With hybrid DFT (HSE06), we obtain for Cl replacing O in GeSiO4 [No. 152] (site 6c at 0.13 0.72 0.79) a transition level above valence band (+1/0) of 4.75 eV, a transition level below conduction band (+1/0) of 1.76 eV, a transition level above valence band (0/-1) of 4.91 eV and a transition level below conduction band (0/-1) of 1.59 eV.
With DD-RSH-CAM, we obtain for a native Nb interstitial in GaNbO4 (gallium niobium oxide) [No. 12] a transition level above valence band (+5/+4) of 3.02 eV, a transition level below conduction band (+5/+4) of 3.49 eV, a transition level above valence band (+4/+3) of 3.49 eV, a transition level below conduction band (+4/+3) of 3.01 eV, a transition level above valence band (+3/+2) of 4.78 eV and a transition level below conduction band (+3/+2) of 1.73 eV.
Calculations on Ge on the Se site in beta-GeSe2 [No. 14] (site 4e at 0.17 0.02 0.19) with r2SCAN+rVV10 with HSE06 band edges yield a transition level above valence band (+2/0) of 0.42 eV, a transition level below conduction band (+2/0) of 2.02 eV, a transition level above valence band (-1/-2) of 1.79 eV and a transition level below conduction band (-1/-2) of 0.64 eV.
Calculations on Ca on Al's site next to a vacancy of Al in wurtzite AlN [P63mc] with DFT (r2SCAN) (remark: Ca_Al–v_Al can rearrange into a lower defect) yield a transition level above valence band (-2/-3) of 2.18 eV.